DFT-PBEsol gives the (100) surface plane of Ca₂In₃ (space group Fdd2) (film 5.4 angstroms in thickness) an E_vac − EF of 3.4 eV.
DFT-r2SCAN predicts that the (11-20) surface of Ti3TaGa2C2 (space group P3m1) (7.6 Å film) has an E_vac − EF of 3.3 eV.
rMS-RPBEl predicts that the (100) surface of BaMnRuP2 (space group I-4m2) (7.8 Å film) has an E_vac − EF of 3.6 eV.
HSEsol gives a film, in (001) orientation, of LaSn (film thickness ~13 Å) an E_vac − EF of 3.2 eV.